First-principles data

Ba2Zn2As3 [No. 12] by r²SCAN+rVV10 → shortest As–As distance 2.49 Å, dNN(Zn–As) 2.52 Å, dNN(Ba–As) 3.18 Å
CuZnGa6 [No. 12] by r2SCAN → dNN(Cu–Ga) 2.53 Å, shortest Ga–Ga distance 2.55 Å, dNN(Zn–Ga) 2.56 Å
Nd3Au3Sb4 [No. 220] by r²SCAN+rVV10 → dNN(Au–Sb) 2.81 Å, dNN(Nd–Au) 3.07 Å
K3AsF6 [No. 14] by r2SCAN → dNN(As–F) 2.06 Å, dNN(K–F) 2.56 Å
Sr2Co(CO3)F5 [No. 14] by r²SCAN+U → dNN(C–O) 1.28 Å, dNN(Co–F) 1.83 Å, dNN(Sr–F) 2.43 Å
Hf2TiNi2Pd2As4 [No. 6] by r2SCAN → dNN(Ni–As) 2.34 Å, dNN(Pd–As) 2.49 Å, dNN(Ti–As) 2.54 Å, dNN(Hf–As) 2.71 Å
Li2HfBr6 [No. 162] by r²SCAN+rVV10 → dNN(Hf–Br) 2.61 Å, dNN(Li–Br) 2.71 Å
SrLaMnO4 [Cmcm] by r²SCAN+U → dNN(Mn–O) 1.92 Å, dNN(La–O) 2.34 Å, dNN(Sr–O) 2.44 Å
RbLiTiS3 [No. 15] by r2SCAN → dNN(Ti–S) 2.20 Å, dNN(Li–S) 2.47 Å, dNN(Rb–S) 3.32 Å
Ag2AuGe [No. 15] by r2SCAN → dNN(Au–Ge) 2.57 Å, dNN(Ag–Ge) 2.80 Å
NaHgScBr6 [No. 163] by r²SCAN+rVV10 → dNN(Sc–Br) 2.65 Å, dNN(Hg–Br) 2.81 Å, dNN(Na–Br) 2.95 Å
C9H18N2O2 [No. 2] by r²SCAN+rVV10 → dNN(H–N) 1.02 Å, dNN(C–H) 1.09 Å, dNN(C–O) 1.23 Å
In2SnGeP4 [No. 42] by r2SCAN → dNN(Ge–P) 2.33 Å, dNN(In–P) 2.55 Å, dNN(Sn–P) 2.66 Å
Ac4Ir2S [No. 166] by r²SCAN+rVV10 → dNN(Ac–Ir) 2.92 Å, dNN(Ac–S) 3.18 Å
Ca2SiSe4 [No. 40] by r²SCAN+rVV10 → dNN(Si–Se) 2.27 Å, dNN(Ca–Se) 2.84 Å
HfI2Cl2 [No. 13] by r²SCAN+rVV10 → dNN(Hf–Cl) 2.47 Å, dNN(Hf–I) 2.69 Å
CsV2SbO8 [P-3] by r2SCAN → dNN(V–O) 1.61 Å, dNN(Sb–O) 1.97 Å, dNN(Cs–O) 3.22 Å
InHCl [No. 139] by r²SCAN+rVV10 → shortest H–H distance 0.75 Å, dNN(H–Cl) 2.75 Å, dNN(In–Cl) 2.81 Å
PdPt6In [No. 123] by r2SCAN → dNN(Pd–Pt) 2.79 Å, shortest Pt–Pt distance 2.79 Å, dNN(Pt–In) 2.81 Å
Ni8ZnSi2 [No. 12] by r2SCAN → dNN(Ni–Si) 2.26 Å, dNN(Ni–Zn) 2.38 Å
La3IrAu [No. 63] by r2SCAN → dNN(La–Ir) 2.86 Å, dNN(La–Au) 3.08 Å
Y2FePt9 [No. 123] by r2SCAN → dNN(Fe–Pt) 2.72 Å, shortest Pt–Pt distance 2.72 Å, dNN(Y–Pt) 2.86 Å
Fe14CoIr [No. 65] by r2SCAN → shortest Fe–Fe distance 2.45 Å, dNN(Fe–Co) 2.48 Å, dNN(Fe–Ir) 2.50 Å
Rb2Pu2TiSe6 [C2/m] by r²SCAN+rVV10 → dNN(Ti–Se) 2.61 Å, dNN(Pu–Se) 2.89 Å, dNN(Rb–Se) 3.39 Å
Rb2AgRuBr6 [No. 12] by r²SCAN+rVV10 → dNN(Ru–Br) 2.53 Å, dNN(Ag–Br) 2.77 Å, dNN(Rb–Br) 3.47 Å
SbP [C2/m] by r²SCAN+rVV10 → shortest P–P distance 2.20 Å, dNN(Sb–P) 2.59 Å
Hf3Ti2Cu3 [No. 71] by r2SCAN → dNN(Ti–Cu) 2.67 Å, dNN(Hf–Cu) 2.77 Å
LaSn2Bi [No. 123] by r²SCAN+rVV10 → dNN(La–Bi) 3.37 Å, shortest Sn–Sn distance 3.37 Å
Ba2IrPd3Sb4 [No. 115] by r2SCAN → dNN(Ir–Sb) 2.69 Å, dNN(Pd–Sb) 2.69 Å, dNN(Ba–Ir) 3.56 Å
AgAuSn2Te4 [P2/m] by r²SCAN+rVV10 → dNN(Au–Te) 2.92 Å, dNN(Ag–Te) 2.94 Å, dNN(Sn–Te) 3.04 Å
Ce5Ru19P12 [No. 189] by r2SCAN → dNN(Ru–P) 2.26 Å, dNN(Ce–P) 2.99 Å
C8H12CdN10O2 [Cc] by r²SCAN+rVV10 → dNN(N–H) 1.04 Å, dNN(C–H) 1.09 Å, dNN(C–O) 1.23 Å, shortest N–N distance 1.29 Å, dNN(C–N) 1.33 Å, dNN(Cd–N) 2.24 Å